Simulation summary

r²SCAN+rVV10 gives Sn3ZrS8 (P3m1, No. 156) a theoretical widest gap near the Fermi level of 1.379 eV and a theoretical gap between filled and empty levels of 1.379 eV. When undoped Cu2CdSiS4 (wurtz-stannite, Pmn21) is measured, the band gap is 2.45 eV (300 K, indirect). GGA-PBEsol predicts that Sb substituting for Si in Cu2CdSiS4 (Pmn21) (1 in 4) has a theoretical widest gap near the Fermi level of 0.676 eV and a theoretical gap between filled and empty levels of 0.000 eV. r²SCAN+rVV10 gives O_F (6-fold site) in NiRb3F7 (P4/mbm, No. 127) (on 1 of 28 sublattice sites) (remark: doubtful: the moment doesn't fit the electron count, so bands are partly filled on this k-mesh) a theoretical widest gap near the Fermi level of 1.067 eV and a theoretical gap between filled and empty levels of 0.000 eV. HSE predicts that Be_Al (site 1 of 4) in Al4GaNAs4 (Cm, No. 8) (8.33% Be-doped) has a theoretical widest gap near the Fermi level of 0.856 eV and a theoretical gap between filled and empty levels of 0.000 eV. HSE gives a sheet of ZnSnSeTe a theoretical widest gap near the Fermi level of 2.033 eV and a theoretical gap between filled and empty levels of 2.033 eV. HSE predicts that Au substituting for Cu in LaCu4Ga (F-43m) (1 in 16) has a theoretical widest gap near the Fermi level of 0.348 eV and a theoretical gap between filled and empty levels of 0.348 eV. LDA predicts that Se substituting for S in a sheet of HfS2 (1 in 24) has a theoretical widest gap near the Fermi level of 1.130 eV and a theoretical gap between filled and empty levels of 1.130 eV. HSE predicts that Bi_Cd in ordered Cd0.5Zn0.5Te (R3m, No. 160) (on 1 of 7 sublattice sites) has a theoretical widest gap near the Fermi level of 1.569 eV and a theoretical gap between filled and empty levels of 0.000 eV. HSE gives a neutral Te interstitial in BeHg6Te7 (R3) (28-atom cell) a theoretical widest gap near the Fermi level of 0.883 eV and a theoretical gap between filled and empty levels of 0.883 eV. mBJ predicts that Bi3Mg4Rb (P4/mmm, No. 123) has a theoretical widest gap near the Fermi level of 1.126 eV and a theoretical gap between filled and empty levels of 1.126 eV. Experiment gives undoped Al4C3 (R-3m) a band gap of 2.0 eV (approximate value). HSE predicts that Na_Al (1-fold site) in rhombohedral tetraaluminium tricarbide (2.78% Na-doped) has a theoretical widest gap near the Fermi level of 1.443 eV, a theoretical gap between filled and empty levels of 0.000 eV and a largest spin moment on one atom of 0.385 μB. HSE predicts that Tl2ScKI6 (R3, No. 146) has a theoretical widest gap near the Fermi level of 3.414 eV and a theoretical gap between filled and empty levels of 3.414 eV. In the lab, HgCu2GeS4 (high-temperature orthorhombic, Pmn21) shows a band gap of 1.6 eV. HISS gives stannite HgCu2GeS4 a theoretical widest gap near the Fermi level of 1.780 eV and a theoretical gap between filled and empty levels of 1.780 eV. HSE gives CaLiSb (Pnma, No. 62) a theoretical widest gap near the Fermi level of 1.214 eV and a theoretical gap between filled and empty levels of 1.214 eV. HSE predicts that Nb_Cr in ScAgH4Cr2O10 (P-1, No. 2) (on 1 of 6 sublattice sites) (remark: doubtful) has a theoretical widest gap near the Fermi level of 1.633 eV. HSE predicts that Ag_Cd in CdPb3S2Se2 (R-3m, No. 166) (on 1 of 4 sublattice sites) has a theoretical widest gap near the Fermi level of 0.908 eV and a theoretical gap between filled and empty levels of 0.000 eV.